Computed values

Task: estimate the DFT (r2SCAN) result for WCuAl₂ (Cmmm).
Answer: nearest neighbours (Cu–Al) 2.71 Å and nearest neighbours (W–Al) 2.71 Å

Q: What does DFT (r2SCAN) give for SrNbO₂N (Ima2)?
A: The nearest neighbours (Nb–O) is 1.94 Å, the nearest neighbours (Nb–N) is 1.96 Å and the nearest neighbours (Sr–O) is 2.57 Å.

Task: estimate the DFT (r2SCAN) result for HfNbGa (P4/nmm).
Answer: nearest neighbours (Nb–Nb) 2.71 Å, nearest neighbours (Nb–Ga) 2.79 Å and nearest neighbours (Hf–Ga) 2.80 Å

Q: What does DFT (r2SCAN) give for La2AgAu3Al4 (P-4m2)?
A: The nearest neighbours (Au–Al) is 2.54 Å, the nearest neighbours (Ag–Al) is 2.62 Å and the nearest neighbours (La–Al) is 3.39 Å.

Q: What does DFT (r2SCAN) give for Li₃Si₉B₃₆C (R3m)?
A: The nearest neighbours (B–C) is 1.64 Å, the nearest neighbours (B–B) is 1.70 Å, the nearest neighbours (Si–C) is 1.81 Å, the nearest neighbours (Si–B) is 1.97 Å, the nearest neighbours (Si–Si) is 2.32 Å and the nearest neighbours (Li–B) is 2.49 Å.

Q: What does DFT (r2SCAN) give for Nb₄GeSiC₂ (P6̄m2)?
A: The nearest neighbours (Nb–C) is 2.21 Å, the nearest neighbours (Nb–Si) is 2.65 Å and the nearest neighbours (Nb–Ge) is 2.71 Å.

Q: What does DFT (r2SCAN) give for Rb₂ZrW₃O₁₂ (C2)?
A: The nearest neighbours (W–O) is 1.78 Å, the nearest neighbours (Zr–O) is 2.08 Å and the nearest neighbours (Rb–O) is 2.92 Å.

Q: What does DFT (r2SCAN) give for Ni₉SnGe₂ (P4/mmm)?
A: The nearest neighbours (Ni–Ge) is 2.48 Å, the nearest neighbours (Ni–Ni) is 2.49 Å and the nearest neighbours (Ni–Sn) is 2.54 Å.

Q: What does r2SCAN+U+rVV10 give for NaFeAuI5 (C2/c)?
A: The nearest neighbours (Fe–I) is 2.54 Å, the nearest neighbours (Au–I) is 2.58 Å and the nearest neighbours (Na–I) is 3.18 Å.

Q: What does DFT (r2SCAN) give for ScRhSi₂ (Pnma)?
A: The nearest neighbours (Rh–Si) is 2.41 Å and the nearest neighbours (Sc–Si) is 2.76 Å.

Task: estimate the DFT (r2SCAN) result for LaRu₂GaC (Cmcm).
Answer: nearest neighbours (Ru–C) 1.86 Å, nearest neighbours (Ru–Ga) 2.57 Å and nearest neighbours (La–C) 2.81 Å

Q: What does r2SCAN+U give for NaCu₂MnCl₆ (C2/c)?
A: The nearest neighbours (Cu–Cl) is 2.27 Å, the nearest neighbours (Mn–Cl) is 2.45 Å and the nearest neighbours (Na–Cl) is 2.73 Å.

Q: What does DFT (r2SCAN) give for TlSc(BO₃)₂ (R3̄)?
A: The nearest neighbours (B–O) is 1.38 Å, the nearest neighbours (Sc–O) is 2.11 Å and the nearest neighbours (Tl–O) is 2.28 Å.

Task: estimate the DFT (r2SCAN) result for Li₂TiSe₃ (C2/m).
Answer: nearest neighbours (Ti–Se) 2.56 Å and nearest neighbours (Li–Se) 2.64 Å

Task: estimate the r2SCAN+U result for AgMn₃(BO₃)₄ (R32).
Answer: nearest neighbours (B–O) 1.36 Å, nearest neighbours (Mn–O) 1.86 Å and nearest neighbours (Ag–O) 2.42 Å

Task: estimate the DFT (r2SCAN) result for Ba4YZn5 (P4/mmm).
Answer: nearest neighbours (Zn–Zn) 2.79 Å, nearest neighbours (Y–Zn) 3.11 Å and nearest neighbours (Ba–Zn) 3.47 Å

Q: What does DFT (r2SCAN) give for Co₄Pt₅ (I4/mmm)?
A: The nearest neighbours (Co–Co) is 2.37 Å and the nearest neighbours (Pt–Pt) is 2.62 Å.

Task: estimate the DFT (r2SCAN) result for RhIrGaAl (F-43m).
Answer: nearest neighbours (Ir–Al) 2.60 Å, nearest neighbours (Ir–Ga) 2.60 Å and nearest neighbours (Rh–Ga) 2.60 Å

Q: What does r2SCAN+rVV10 give for C₁₅H₁₅ClN₂O₃ (P1̄)?
A: The nearest neighbours (H–N) is 1.03 Å, the nearest neighbours (C–H) is 1.08 Å, the nearest neighbours (C–O) is 1.21 Å, the nearest neighbours (C–N) is 1.34 Å, the nearest neighbours (C–C) is 1.38 Å and the nearest neighbours (C–Cl) is 1.73 Å.

Task: estimate the DFT (r2SCAN) result for Hf2Co2Al (Cmmm).
Answer: nearest neighbours (Co–Al) 2.39 Å and nearest neighbours (Hf–Co) 2.60 Å

Task: estimate the DFT (r2SCAN) result for MnPdAuAl (F-43m).
Answer: nearest neighbours (Mn–Au) 2.71 Å, nearest neighbours (Mn–Pd) 2.71 Å and nearest neighbours (Pd–Al) 2.71 Å

Task: estimate the r2SCAN+rVV10 result for C₅H₅ClCuN₃O₂ (P2₁/c).
Answer: nearest neighbours (N–H) 1.01 Å, nearest neighbours (C–H) 1.08 Å, nearest neighbours (O–N) 1.23 Å, nearest neighbours (C–N) 1.33 Å, nearest neighbours (C–C) 1.36 Å and nearest neighbours (Cu–N) 1.95 Å

Task: estimate the r2SCAN+rVV10 result for CsTl₄Br₅ (Immm).
Answer: nearest neighbours (Tl–Br) 3.26 Å and nearest neighbours (Cs–Br) 3.37 Å

Task: estimate the DFT (r2SCAN) result for Ca₃La₂Sn₄ (P2₁/c).
Answer: nearest neighbours (Sn–Sn) 2.91 Å, nearest neighbours (Ca–Sn) 3.15 Å and nearest neighbours (La–Sn) 3.33 Å

Task: estimate the DFT (r2SCAN) result for LaMoRuP₂ (I4̄m2).
Answer: nearest neighbours (Mo–P) 2.36 Å, nearest neighbours (Ru–P) 2.36 Å and nearest neighbours (La–P) 3.32 Å

Task: estimate the r2SCAN+rVV10 result for Ta₂NiTe₅ (Cmcm).
Answer: nearest neighbours (Ni–Te) 2.51 Å and nearest neighbours (Ta–Te) 2.73 Å

Task: estimate the r2SCAN+rVV10 result for Tl₃LaTb₂Te₆ (C2/m).
Answer: nearest neighbours (Tb–Te) 3.10 Å, nearest neighbours (La–Te) 3.20 Å and nearest neighbours (Tl–Te) 3.39 Å

Task: estimate the r2SCAN+rVV10 result for Ba₃BiSb (P2₁/c).
Answer: nearest neighbours (Ba–Sb) 3.36 Å and nearest neighbours (Ba–Bi) 3.55 Å

Task: estimate the DFT (r2SCAN) result for TbCo₅P₃ (Pnma).
Answer: nearest neighbours (Co–P) 2.13 Å and nearest neighbours (Tb–P) 2.78 Å

Q: What does r2SCAN+rVV10 give for Gd₂H₂I₃Br (P3m1)?
A: The nearest neighbours (Gd–H) is 2.30 Å, the nearest neighbours (Gd–Br) is 2.96 Å, the nearest neighbours (H–I) is 3.12 Å and the nearest neighbours (Gd–I) is 3.14 Å.

Q: What does DFT (r2SCAN) give for Hf₄PdCu (Cmmm)?
A: The nearest neighbours (Hf–Cu) is 2.86 Å and the nearest neighbours (Hf–Pd) is 2.86 Å.

Q: What does DFT (r2SCAN) give for CsAl₃(Se₂O₅)₃(SeO₃)₂ (P6̄2c)?
A: The nearest neighbours (Se–O) is 1.67 Å, the nearest neighbours (Al–O) is 1.87 Å and the nearest neighbours (Cs–O) is 3.20 Å.